First-principles data

Calculations on the Ti–N bond-breaking reaction of Ti(OH)$_{3}$-NHTi(OH)$_{3}$ (a cluster representing an oxidized titanium nitride surface) with Cl⁻ in water (3 additional explicit waters, etchant concentration 1 mol/L, via initial coordination of the entering group to the metal) with PBE0-D3(BJ)/SMD//B3LYP-D4 (remark: this method missed its lab check; includes the metal's uptake of water; the metal may hold too few waters; forms with a further bridge, which can be much lower, were left out) yield a Gibbs energy of the reactant complex relative to the separated reactants (25 °C) of -17.9 kJ/mol, a Gibbs energy of the first transition state relative to the separated reactants (Ti-Cl forms, 25 °C) of 37.8 kJ/mol, a Gibbs energy of the first intermediate relative to the separated reactants (with the bond whole and a new group other than water on the metal, 25 °C) of 27.3 kJ/mol, a Gibbs energy of the second transition state relative to the separated reactants (2 H transfers, 25 °C) of 86.5 kJ/mol, a Gibbs energy of the second intermediate relative to the separated reactants (with the bond whole and a new group other than water on the metal, 25 °C) of -15.0 kJ/mol and a Gibbs energy of the third transition state relative to the separated reactants (Ti-N breaks, 25 °C) of 10.0 kJ/mol.

Calculations on the aqueous oxidation of the Si-C bond of Si(OH)3-CH2SiH3 (a cluster model of SiC or SiCO) by H2O2 with F⁻ (nonconcerted oxidation, 3 additional explicit H₂O, 1 M preformed etchant complex) with LC-ωPBE-D3(BJ)/SMD//B3LYP-D4 (remark: this method missed its lab check) yield a Gibbs energy of the reactant complex relative to the separated reactants (25 °C) of 4.3 kJ/mol, a Gibbs energy of the intermediate relative to the separated reactants (adduct, 25 °C) of 68.8 kJ/mol, a Gibbs energy of the second transition state relative to the separated reactants (C-O forms, Si-C breaks, O-O breaks and H transfer, 25 °C) of 181.8 kJ/mol and a Gibbs energy of the product complex relative to the separated reactants (25 °C) of -300.5 kJ/mol.

Calculations on the aqueous cleavage of the Hf-O bond of Hf(OH)3-OZr(OH)3 (a cluster model of doped or mixed HfO2) by HF with H3O⁺ (3 additional explicit water molecules, 1 M preassociated etchant, incoming ligand binds to the metal first) with r2SCAN-D4/SMD//B3LYP-D4 (remark: this method missed its lab check; includes the metal's uptake of water; the metal may hold too few waters; forms with a further bridge, which can be much lower, were left out) yield a Gibbs energy of the reactant complex relative to the separated reactants (25 °C) of -113.0 kJ/mol, a Gibbs energy of the first transition state relative to the separated reactants (Hf-F forms, 25 °C) of -103.1 kJ/mol, a Gibbs energy of the first intermediate relative to the separated reactants (with the bond whole and a new group other than water on the metal, 25 °C) of -168.6 kJ/mol, a Gibbs energy of the second transition state relative to the separated reactants (2 H transfers, 25 °C) of -121.0 kJ/mol, a Gibbs energy of the second intermediate relative to the separated reactants (with the bond whole and a new group other than water on the metal, 25 °C) of -176.5 kJ/mol and a Gibbs energy of the third transition state relative to the separated reactants (Hf-O breaks, 25 °C) of -113.0 kJ/mol.

With ωB97M-V/SMD//B3LYP-D4, we obtain for the aqueous cleavage of the Si-O bond of SiF-O at a corner of the cage Si4O6, whose other corners bear H (a cluster model of SiO2) by HF with H3O⁺ (3 further explicit waters, etchant at 1 mol/L, its parts already together, associative path) (remark: this method missed its lab check) a Gibbs energy of the reactant complex relative to the separated reactants (25 °C) of 38.6 kJ/mol, a Gibbs energy of the first transition state relative to the separated reactants (Si-F forms and H transfer, 25 °C) of 47.7 kJ/mol, a Gibbs energy of the intermediate relative to the separated reactants (adduct, 25 °C) of 25.8 kJ/mol and a Gibbs energy of the product complex relative to the separated reactants (25 °C) of -54.4 kJ/mol.

With ωB97M-V/SMD//B3LYP-D4, we obtain for the aqueous cleavage of the Si-O bond of Si(NH2)(OH)2-OSiH3 (a cluster model of silicon oxynitride) by HF with H3O⁺ (3 further explicit waters, etchant at 1 mol/L, its parts already together, associative path) (remark: this method missed its lab check) a Gibbs energy of the reactant complex relative to the separated reactants (25 °C) of -22.1 kJ/mol, a Gibbs energy of the first transition state relative to the separated reactants (Si-F forms, 25 °C) of -5.6 kJ/mol, a Gibbs energy of the intermediate relative to the separated reactants (adduct, 25 °C) of -56.8 kJ/mol, a Gibbs energy of the second transition state relative to the separated reactants (Si-O breaks and H transfer, 25 °C) of -12.7 kJ/mol and a Gibbs energy of the product complex relative to the separated reactants (25 °C) of -33.2 kJ/mol.

With LC-ωPBE-D3(BJ)/SMD//B3LYP-D4, we obtain for the aqueous cleavage of the Ti-N bond of Ti(OOH)(OH)2-NHTi(OH)3 (a cluster model of titanium nitride in peroxide) by H2O2 (keeping its O-O bond) (3 further explicit waters, etchant at 1 mol/L, a path on which the metal first binds the new group) (remark: this method missed its lab check; includes the metal's uptake of water; the metal may hold too few waters; forms with a further bridge, which can be much lower, were left out) a Gibbs energy of the reactant complex relative to the separated reactants (25 °C) of 11.3 kJ/mol, a Gibbs energy of the first transition state relative to the separated reactants (Ti-O forms, 25 °C) of 23.6 kJ/mol, a Gibbs energy of the intermediate relative to the separated reactants (with the bond whole and a new group other than water on the metal, 25 °C) of 8.1 kJ/mol, a Gibbs energy of the second transition state relative to the separated reactants (Ti-N breaks, 25 °C) of 60.1 kJ/mol and a Gibbs energy of the product complex relative to the separated reactants (25 °C) of -58.9 kJ/mol.

With LC-ωPBE-D3(BJ)/SMD//B3LYP-D4, we obtain for aqueous-phase Si–N bond breaking by HF in silicon nitride modeled by the Si(NH$_{2}$)$_{2}$F-NHSiH$_{3}$ cluster (1 further explicit water, etchant at 1 mol/L, associative path) (remark: this method missed its lab check) a Gibbs energy of the reactant complex relative to the separated reactants (25 °C) of 17.1 kJ/mol, a Gibbs energy of the first transition state relative to the separated reactants (Si-F forms, 25 °C) of 30.7 kJ/mol, a Gibbs energy of the first intermediate relative to the separated reactants (adduct, 25 °C) of -54.5 kJ/mol, a Gibbs energy of the second transition state relative to the separated reactants (2 H transfers, 25 °C) of 24.8 kJ/mol, a Gibbs energy of the second intermediate relative to the separated reactants (adduct, 25 °C) of -18.1 kJ/mol and a Gibbs energy of the third transition state relative to the separated reactants (Si-N breaks, 25 °C) of -12.5 kJ/mol.

With PBE0-D3(BJ)/SMD//B3LYP-D4, we obtain for HF$_{2}$⁻-mediated Sn–O bond breaking with NH$_{4}$⁺ participation in the SnO$_{2}$ model compound Sn(OH)$_{3}$-OSn(OH)$_{3}$ in water (3 additional explicit water molecules, 1 M preassociated etchant, incoming ligand binds to the metal first) (remark: this method missed its lab check; includes the metal's uptake of water; the metal may hold too few waters; forms with a further bridge, which can be much lower, were left out) a Gibbs energy of the reactant complex relative to the separated reactants (25 °C) of -49.7 kJ/mol, a Gibbs energy of the first transition state relative to the separated reactants (Sn-F forms and H transfer, 25 °C) of -26.0 kJ/mol, a Gibbs energy of the first intermediate relative to the separated reactants (with the bond whole and a new group other than water on the metal, 25 °C) of -86.0 kJ/mol, a Gibbs energy of the second transition state relative to the separated reactants (Sn-F forms and 2 H transfers, 25 °C) of -44.2 kJ/mol, a Gibbs energy of the second intermediate relative to the separated reactants (with the bond whole and a new group other than water on the metal, 25 °C) of -107.9 kJ/mol and a Gibbs energy of the third transition state relative to the separated reactants (Sn-O breaks, 25 °C) of -60.6 kJ/mol.

With PBE0-D3(BJ)/SMD//B3LYP-D4, we obtain for the aqueous oxidation of the Si-H bond of Si(SiH3)(PH2)(OH)-H (a cluster model of silicon with phosphorus) by peracetic acid (1 M etchant, +3 explicit H2O, multi-step oxidation) (remark: this method missed its lab check) a Gibbs energy of the reactant complex relative to the separated reactants (25 °C) of 13.9 kJ/mol, a Gibbs energy of the first transition state relative to the separated reactants (Si-O forms and 2 H transfers, 25 °C) of 70.7 kJ/mol, a Gibbs energy of the intermediate relative to the separated reactants (adduct, 25 °C) of 67.6 kJ/mol, a Gibbs energy of the second transition state relative to the separated reactants (H-O forms, Si-H breaks, O-O breaks and H transfer, 25 °C) of 94.6 kJ/mol and a Gibbs energy of the product complex relative to the separated reactants (25 °C) of -423.3 kJ/mol.

Calculations on H$_{3}$PO$_{4}$-promoted Si–O bond cleavage by water in the tin silicate cluster Si(OH)$_{3}$-OSn(OH)$_{3}$ in aqueous solution (explicit solvation by 3 further H2O, 1 mol dm⁻³ etchant, by an associative mechanism) with r2SCAN-D4/SMD//B3LYP-D4 (remark: this method missed its lab check; includes the metal's uptake of water; the metal may hold too few waters; forms with a further bridge, which can be much lower, were left out) yield a Gibbs energy of the reactant complex relative to the separated reactants (25 °C) of -52.4 kJ/mol, a Gibbs energy of the first transition state relative to the separated reactants (Si-O forms, 25 °C) of 12.8 kJ/mol, a Gibbs energy of the first intermediate relative to the separated reactants (adduct, 25 °C) of 1.0 kJ/mol, a Gibbs energy of the second transition state relative to the separated reactants (H transfer, 25 °C) of 0.2 kJ/mol, a Gibbs energy of the second intermediate relative to the separated reactants (adduct, 25 °C) of 3.8 kJ/mol and a Gibbs energy of the third intermediate relative to the separated reactants (adduct, 25 °C) of -9.6 kJ/mol.

Calculations on the scission by HF(aq) with CH3COOH(aq) of the Si–N bond in the Si(OH)$_{3}$-NHSiH$_{3}$ cluster model of SiN_x (extra explicit H2O: 3, etchant: 1 mol/L, preassociated, mechanism: associative) with r2SCAN-D4/SMD//B3LYP-D4 (remark: this method missed its lab check) yield a Gibbs energy of the reactant complex relative to the separated reactants (25 °C) of 15.3 kJ/mol, a Gibbs energy of the first transition state relative to the separated reactants (Si-F forms, 25 °C) of 30.0 kJ/mol, a Gibbs energy of the intermediate relative to the separated reactants (adduct, 25 °C) of -13.0 kJ/mol, a Gibbs energy of the second transition state relative to the separated reactants (Si-N breaks, 25 °C) of -5.9 kJ/mol and a Gibbs energy of the product complex relative to the separated reactants (25 °C) of -50.9 kJ/mol.

Calculations on aqueous-phase Si–N bond breaking by H$_{2}$SO$_{4}$ in silicon nitride modeled by the Si(NH$_{2}$)$_{2}$(OH)-NHSiH$_{3}$ cluster (extra explicit H2O: 3, etchant: 1 mol/L, preassociated, mechanism: associative) with PBE0-D3(BJ)/SMD//B3LYP-D4 (remark: this method missed its lab check) yield a Gibbs energy of the reactant complex relative to the separated reactants (25 °C) of -39.4 kJ/mol, a Gibbs energy of the first transition state relative to the separated reactants (Si-O forms and H transfer, 25 °C) of -24.0 kJ/mol, a Gibbs energy of the first intermediate relative to the separated reactants (adduct, 25 °C) of -80.8 kJ/mol, a Gibbs energy of the second transition state relative to the separated reactants (Si-O forms, 25 °C) of -50.0 kJ/mol, a Gibbs energy of the second intermediate relative to the separated reactants (adduct, 25 °C) of -65.1 kJ/mol and a Gibbs energy of the third transition state relative to the separated reactants (Si-O breaks and H transfer, 25 °C) of -55.3 kJ/mol.